Cu₃AuSb₈ (C2/m) by SevenNet-0 (machine-learned potential) (remark: doubtful: it relaxed to a cell whose proportions differ from the given one's by over 8%) -> formation energy 0.02 eV atom⁻¹
HfScB₄ (P6/mmm), superlattice with 1/1 periodicity by PBEsol+SOC -> formation energy -1.00 eV atom⁻¹
IrIn₆ (P4/mmm) by DFT (LDA) (remark: doubtful: it includes the strain energy of another functional's geometry) -> formation energy -0.02 eV atom⁻¹
Zr₂Ta₂Pt (I4/mmm) by DFT-HSE06 (remark: doubtful: it includes the strain energy of another functional's geometry) -> formation energy -0.46 eV atom⁻¹
Li₂BaCdSb₂ (C2/m) by SCAN (remark: doubtful: it includes the strain energy of another functional's geometry) -> formation energy -0.71 eV atom⁻¹
V₅Ru (Cmmm) by DFT (LDA) (remark: doubtful: it includes the strain energy of another functional's geometry) -> formation energy -0.21 eV atom⁻¹
CsBeAs (C2/m) by PET-MAD-S 1.6 (machine-learned potential) -> formation energy -0.57 eV atom⁻¹
Sn2PtS2Se4 (P3m1) by rVV10 -> formation energy -0.35 eV atom⁻¹
Ti2SbS (R3m) by DFT-HSE06 -> formation energy -0.97 eV atom⁻¹
ZrSc₅Ru₂Pt₄ (I4/mmm) by DFT-PBEsol -> formation energy -0.98 eV atom⁻¹
InAl₃AsSb₃ (Amm2) by PET-MAD-S 1.6 (machine-learned potential) -> formation energy -0.30 eV atom⁻¹
Zr₄PdPtSi₄ (C2/m) by WC (remark: doubtful: it includes the strain energy of another functional's geometry) -> formation energy -1.04 eV atom⁻¹